Simulation summary

KYCdSe₃(010) surface (space group Cmcm, No. 63) by HSE06, as a correction to r²SCAN+rVV10 → HSE06 ionization potential 3.90 eV, HSE06 electron affinity of the most stable surface 0.90 eV
Bi2AsS2 (space group C2/m), (20-1) surface, against: CdTe by HSE06, as a correction to r²SCAN+rVV10 → HSE06 ionization potential 4.25 eV, E_vac − EC (HSE06) 3.64 eV
BaSb₂F₁₂(001) surface (space group P1̄, No. 2) by HSE06, as a correction to r²SCAN+rVV10 → HSE06 ionization potential 12.48 eV, HSE06 electron affinity of the most stable surface 4.92 eV
Zn₂InGaO₅(101̄0) surface (space group P6₃/mmc, No. 194) by HSE06, as a correction to r²SCAN+rVV10 → HSE06 ionization potential 7.23 eV, E_vac − EC (HSE06) 4.13 eV
Ag₂HgSiTeS₃(221) surface (space group Cm, No. 8) by HSE06, as a correction to r²SCAN+rVV10 (remark: a learned potential puts a cut that couldn't be used 0.09 J/m² lower) → HSE06 ionization potential 5.90 eV, HSE06 electron affinity of the most stable surface 4.69 eV
HgAu₂SnTe₂Se₂(001) surface (space group C2, No. 5) by HSE06, as a correction to r²SCAN+rVV10 → HSE06 ionization potential 5.62 eV, HSE06 electron affinity of the most stable surface 4.07 eV
Bi₂In₄Te₉(101) surface (space group P2₁/m, No. 11) by HSE06, as a correction to r²SCAN+rVV10 → HSE06 ionization potential 4.81 eV, HSE06 electron affinity of the most stable surface 3.95 eV
Hf3SnO8 (space group P2), (001) surface, against: SiC by HSE06, as a correction to r²SCAN → HSE06 ionization potential 8.34 eV, E_vac − EC (HSE06) 2.82 eV